According to HSE06 ΔSCF on r2SCAN+rVV10 geometries, a C atom (in C6H18SbSi2Zn; bonded to 3 H and Si; one of 6 alike) of the adsorbed product of the step O-ZnCl* + Sb(SiMe3)3 → O-Zn(Sb(SiMe3)2)* + SiMe3Cl (earlier: ZnCl2 binds at O-H and loses Cl as HCl) on α-cristobalite SiO₂(101) with 4.9 Q³ silanols/nm² (at a coverage of 0.61/nm²) (remark: not checked against measurements; the product may have lower forms; less sure, as electrons probably drifted into a level that the hole pulls down) has a core-level C 1s binding-energy shift (relative to C bonded to 3 H and Si in gaseous Sb(SiMe3)3) of 0.08 eV.